Computed values

With DFT-r2SCAN, we obtain for tetragonal RuPt(110) (space group P4/mmm, tetragonal) (9.5-Å-thick slab) a surface energy of 2.59 J/m². Calculations on an Ir substitutional on Pt (Ir_Pt) (next to 4 Ge, 3 Pd and 3 Pt) in trigonal PdPt2NiGe2 (space group P3m1, trigonal) (substituted fraction x = 1/12) with HISS yield a density of states within about 0.4 eV of the Fermi level of 0.257 states/eV per atom. With DFT-r2SCAN, we obtain for monoclinic MgAg8Sn2(110) (space group C2/m, monoclinic) (3.9-Å-thick slab) a mean distance to the nearest neighbour of 2.759 Å, a distance between the film's outermost nuclei of 3.374 Å and a shortest distance between two atoms of 2.738 Å. With PBEsol+DMFT, we obtain for tetragonal FePb2 (space group I4/mcm, tetragonal) a largest lasting moment of a d shell in the paramagnet of 2.430 μB and a largest instantaneous moment of a d shell of 2.659 μB. Calculations on monoclinic ScBi3S6(001) (space group P21/m, monoclinic) (11.0-Å-thick slab) with HSEsol+SOC yield a theoretical band gap of 1.38 eV. Calculations on orthorhombic TiBr2Cl (space group Ama2, orthorhombic) with rVV10 yield a volume of 26.7 Å³ per atom. Calculations on a Se substitutional on Al (Se_Al) in 2H-CuAlO2 (substituted fraction x = 1/8) with r2SCAN+rVV10 (remark: doubtful: it includes the strain energy of another functional's geometry) yield a substitution energy of 11.12 eV. Calculations on a neutral O interstitial in Mn3TeO8 (space group P2) (24-atom cell) with DFT-PBEsol yield a density of states within about 0.4 eV of the Fermi level of 0.310 states/eV per atom, a spin polarisation near the Fermi level of -5.87 %, a net spin moment of the cell of 18 μB and a largest spin moment on one atom of 2.719 μB. Calculations on the (110) surface of Zn2CdO3 (space group Cmc21) (10.1 Å film) with HSE06@PBE yield a theoretical smallest direct gap of 2.278 eV. With PBE0@PBE, we obtain for a (001) film of ZrO2 (about 8 Å thick) an ionization energy of 8.75 eV. With DFT-r2SCAN, we obtain for Sc3In3Sb2Te4 (space group P-1) a mean distance from In to its 6 nearest neighbours of 3.189 Å. Calculations on Mo substituting for W (site 2 of 4) in W4Ni3 (space group P1) (1 in 16) with WC yield a density of states within about 0.4 eV of the Fermi level of 0.907 states/eV per atom. With DFT-PBEsol, we obtain for tetragonal Zr4CoAg(110) (space group P4/mmm, tetragonal) (6.8-Å-thick slab) a work function of 3.76 eV. Calculations on PdAgTl2Cl6 (space group I4/m) with DFT-PBEsol yield a density of states within about 0.4 eV of the Fermi level of 0.218 states/eV per atom. Calculations on trigonal Y2ZnGa3 (space group P3m1, trigonal) with r2SCAN+D3(BJ) yield a density of states within about 0.4 eV of the Fermi level of 0.426 states/eV per atom. Calculations on a neutral Sn monovacancy (V_Sn) in monoclinic ordered Sn0.25Si0.75 (space group Cm, monoclinic) (Sn-rich limit, 40-atom supercell) with PET-OMat-S (machine-learned potential) yield a formation energy of 1.97 eV. Calculations on a neutral Ga-on-Ti antisite defect (Ga_Ti) in cubic TiMnCoGa (space group F-43m, cubic) (32-atom simulation cell) with vdW-DF2 yield a density of states within about 0.4 eV of the Fermi level of 1.077 states/eV per atom, a spin polarisation near the Fermi level of -40.64 %, a net spin moment of the cell of 7.918 μB and a largest spin moment on one atom of 1.791 μB. Calculations on a Mo substitutional on vanadium (Mo_V) (6-fold site) in hexagonal NbV2 (space group P63/mmc, hexagonal) (Mo doping level: 12.5%) with DFT-PBEsol yield a density of states within about 0.4 eV of the Fermi level of 0.877 states/eV per atom. Calculations on a two-dimensional crystal of rhombohedral LuHCl (space group R-3m, rhombohedral) (2 layers thick) with r2SCAN+D3(BJ) yield a density of states within about 0.2 eV of the Fermi level of 0.130 states/eV per atom. With WC, we obtain for a neutral Al-on-Sn antisite defect (Al_Sn) in tetragonal Pt5AlSn (space group P4/mmm, tetragonal) (28-atom simulation cell) a density of states within about 0.4 eV of the Fermi level of 0.528 states/eV per atom. Calculations on tetragonal Ta3Ru2Al (space group P4/mmm, tetragonal) with DFT-r2SCAN yield a density of states within about 0.2 eV of the Fermi level of 0.594 states/eV per atom. With HISS+SOC, we obtain for the (001) surface of YMoN3 (space group C2/c) (5.8 Å film) a theoretical smallest direct gap of 2.914 eV. With DFT-r2SCAN, we obtain for orthorhombic Ba2SnBi2(001) (space group Immm, orthorhombic) (15.3-Å-thick slab) a surface energy of 0.71 J/m². With DFT-HSE06, we obtain for the (100) surface of Rh5Al (space group Cmmm) (11.3 Å film) a density of states within about 0.2 eV of the Fermi level of 0.828 states/eV per atom.